First-principles data

With HISS, we obtain for Ca2WSe5 [C2] a calculated electronic band gap of 1.38 eV.
With HISS+SOC, we obtain for Ba2ZnO2Br2 [C2/m] a calculated electronic band gap of 5.83 eV.
With r²SCAN, we obtain for VRuPt2 [P4/mmm] (remark: doubtful) a calculated electronic band gap of 0.00 eV.
With SCAN, we obtain for MgPdCuGa [F-43m] (on the lattice of MgPdCuSi) a calculated electronic band gap of 0.00 eV.
Calculations on F6 H1 Pb1 Tl1 [P1, no. 1] with HSE06 yield a calculated electronic band gap of 2.25 eV.
Calculations on Ba1 Cu1 Ga1 [P-6m2, no. 187] with HISS yield a calculated electronic band gap of 0.00 eV.
Calculations on Nb1 Ru3 [Pmm2, no. 25] (cell parameters taken from MoRu3) with HISS yield a calculated electronic band gap of 0.00 eV. Experiment gives unstrained Nb1 Ru3 (phase not stated) a band gap of 0 eV (a metal, no gap).
Calculations on Au1 Bi1 Sr1 [F-43m, no. 216] with r²SCAN yield a calculated electronic band gap of 0.00 eV.
With HSE06, we obtain for La2 Zn2 Zr3 [R3m, no. 160] a calculated electronic band gap of 0.00 eV.
Calculations on Re3 Si4 [I4/mmm, no. 139] (at p = 16 GPa) with HSE06 yield a calculated electronic band gap of 0.00 eV.
Calculations on B1 Ga1 P2 [P-4m2, no. 115] with HSEsol yield a calculated electronic band gap of 1.10 eV.
With PBE0, we obtain for Ag1 Br3 I1 Na3 [Pm-3m, no. 221] a calculated electronic band gap of 3.48 eV.